crystal; space group; system; method; result
CrZn2Te3; Imm2, No. 44; (0 1 0) facet, d_slab = 13.2 Å; DFT-PBE; "N(E) within ~0.2 eV of EF 0.433 states/eV per atom; spin polarisation in the vicinity of the Fermi level 100 %; maximum atom-resolved spin moment 3.617 μB"
Nb; -; -; DFT (LDA); "N(E) within ~0.2 eV of EF 1.454 states/eV per atom; Fermi-surface average of vF 5.821 10⁵ m/s"